With hybrid DFT (HSE06), we obtain for monoclinic ZrBaGeO5 (C2/c, #15) a lattice parameter along the a axis of 7.176 Å, a lattice constant b of 9.568 Å and a lattice constant c of 7.644 Å.